- HfZrMoRh (space group F-43m), neutral Rh-on-Zr antisite, 32-atom cell: DFT-HSE06 density of states within about 0.4 eV of the Fermi level 0.452 states/eV per atom
- CrRu3 (space group P-6m2), Mo dopant on a Cr site, 1 out of 9: r2SCAN+rVV10 substitution energy -0.35 eV